Computed values

initially bare AlN(10-10), after adsorbing 4.3 F per nm², 0.93 nm² cell by r2SCAN+rVV10 (remark: a rebuilt layer, which a real surface needn't reach; from a provisional projection) -> mean F-Al ICOHP (added F bonded to 1 Al) -7.77 eV, mean F-Al bond order ICOBI (added F bonded to 1 Al) 0.64
4H-silicon carbide, (Al_Si + C_Si) complex, 4H polytype, charge 0, spin 1/2, on the quasi-cubic site of Si and the quasi-cubic site of Si, about C1 symmetry, nucleus: C with 1 C at 1.68 Å and 3 Si at 1.93 to 1.94 Å, 2.6 Å from the atom with the most spin by HSE06 -> isotropic ¹³C hyperfine coupling a 24.1 MHz, axial ¹³C hyperfine coupling b (A∥ = a + 2b) 6.16 MHz, net spin on the atom (in its Voronoi cell) 0.055 electrons, net s spin on the atom (in its PAW sphere) 0.004 electrons, net p spin on the atom (in its PAW sphere) 0.033 electrons
a single Sn adatom at a close-packed step of Mo(110) by transition-state theory on RPBE with r2SCAN+rVV10's prefactor (remark: the same calculation in r2SCAN+rVV10 missed its lab check on barriers) -> rate per path of hopping on the terrace (25 °C) 670000 s⁻¹, rate per path of hopping on the terrace (100 °C) 1.3e+07 s⁻¹, rate per path of hopping on the terrace (250 °C) 4e+08 s⁻¹, rate per path of hopping on the terrace (400 °C) 2.7e+09 s⁻¹
reaction [Ga(H2O)6]³⁺ + C6H12NO4⁻ ⇌ [Ga(C6H12NO4)(H2O)2]²⁺ + 4 H2O in aqueous solution, ligand, in any protonation state: bicinate by ωB97M-V/SMD//B3LYP-D4 with no outer waters (remark: this method missed its lab check; the method's mean absolute error on like measurements is 9.3 log units) -> log10 of the binding constant at 25 °C 25.0, standard Gibbs energy of reaction at 25 °C -143.0 kJ/mol